We ran r²SCAN on ordered Cr2In0.5Al0.5C (P-6m2) (remark: doubtful: a missing or small moment may come from starting with too little spin, or none) and found that its density of states within about 0.4 eV of the Fermi level is 0.849 states/eV per atom.
When TaIrCoAl intermetallic (R3m) is calculated with rev-vdW-DF2, the largest spin moment on one atom is 1.240 μB.